Computed values

In4GaN4Bi (R3m) by SevenNet-0 (machine-learned potential) -> formation energy from the elements 0.09 eV per atom